Calculated properties

Task: estimate the PBEsol result for LiSrP in R-3m.
Answer: mean electron mass 0.24 electron masses